Calculated properties

As1 Rb3 (space group P6₃/mmc), sulfur-for-arsenic substitution, 1 out of 6 by SCAN (remark: doubtful: it includes the strain energy of another functional's geometry) → substitution energy -1.43 eV
Al6 Ti1 W1 (space group P4/mmm), hafnium-for-titanium substitution, 1 out of 4 by DFT-PBE → substitution energy 0.24 eV
3R-Ta₂CS₂ (space group R3̄m), bismuth-for-sulfur substitution, 1 out of 14 by PET-OMat-S (machine-learned potential) (remark: doubtful: it includes the strain energy of another functional's geometry) → substitution energy 2.00 eV
Al1 In1 O3 (space group R32), cadmium-for-indium substitution, 1 out of 8 by DFT-PBE (remark: doubtful: it includes the strain energy of another functional's geometry) → substitution energy 2.32 eV
Ge2 Si1 Sn1 (space group P4̄m2), gallium-for-tin substitution, 1 out of 8 by DFT-PBEsol (remark: doubtful) → substitution energy -0.17 eV
Co2 Mg1 S4 (space group Fd3̄m), arsenic-for-sulfur substitution, 1 out of 16 by MACE-MPA-0 (machine-learned potential) → substitution energy 0.81 eV
Ge3 Si5 Ti4 (space group C2), aluminum-for-germanium substitution (site 2 of 3), 1 out of 9 by DFT-PBEsol → substitution energy 0.23 eV
NaLiAsPN4 (space group I-4), S substituting for N, 1 in 16 by PBEsol+D3(BJ) (remark: doubtful: it includes the strain energy of another functional's geometry) → substitution energy 1.69 eV
C1 N1 Ti2 (space group R3̄m), sulfur-for-nitrogen substitution, 1 out of 7 by DFT-r2SCAN → substitution energy 2.33 eV
In3GaP2As2 (space group P-4m2), Si substituting for Ga, 1 in 4 by PBE+D3 (remark: doubtful: it includes the strain energy of another functional's geometry) → substitution energy 1.14 eV
S1 Zn1 (space group Cm), antimony-for-sulfur substitution (site 1 of 5), 1 out of 15 by PET-OMat-S (machine-learned potential) → substitution energy 3.05 eV
As4 Ga1 In3 (space group R3m), lead-for-gallium substitution, 1 out of 4 by DFT-PBE → substitution energy 0.94 eV
CdI2-type MgBr2 (space group P-3m1), S substituting for Br, under -0.5% of biaxial strain in the (0001) plane, 1 in 18 by PBE+D3(BJ) → substitution energy 2.50 eV
Al8 Cu3 Ru1 (space group C222), lithium-for-copper substitution (site 2 of 3), 1 out of 9 by DFT-PBEsol (remark: doubtful: it includes the strain energy of another functional's geometry) → substitution energy 0.52 eV
C1 Ge1 Si2 (space group P3m1), arsenic-for-carbon substitution, 1 out of 9 by DFT-PBE → substitution energy -0.84 eV
La2CuSi3 (space group P-6m2), Ba substituting for La, 1 in 8 by DFT-PBE (remark: doubtful: it includes the strain energy of another functional's geometry) → substitution energy 1.31 eV
Al2 Ru1 (space group P4/mmm), gallium-for-aluminum substitution, 1 out of 16 by MACE-MPA-0 (machine-learned potential) → substitution energy 0.30 eV
Co1 Ni3 Si8 (space group Pmmm), copper-for-nickel substitution (site 2 of 2), 1 out of 6 by DFT (LDA) → substitution energy 2.06 eV
Mo1 N5 Ti4 (space group C2/m), carbon-for-nitrogen substitution (next to 2 Mo and 4 Ti), 1 out of 15 by DFT-PBEsol → substitution energy 1.36 eV
In (space group Fm3̄m), cadmium on a lattice site, 1 out of 27 by optB86b-vdW (remark: doubtful: it includes the strain energy of another functional's geometry) → substitution energy 0.12 eV
Hf1 Pt1 Se6 Sn1 (space group P3m1), titanium-for-tin substitution, 1 out of 4 by PBE+D3(BJ) → substitution energy -1.90 eV
AlGaCl6, Zn substituting for Ga in a sheet, 1 in 4 by SevenNet-l3i5 (machine-learned potential) → substitution energy 0.77 eV
delafossite CuAlO2 (space group R-3m), Zn substituting for Al, under +0.8% of biaxial strain in the (0001) plane, 1 in 7 by MACE-MPA-0+D3(BJ) (machine-learned potential) → substitution energy 4.69 eV
MgMnSeTe (space group Pm), Ga substituting for Mn, 1 in 8 by PET-OMat-S (machine-learned potential) → substitution energy -0.08 eV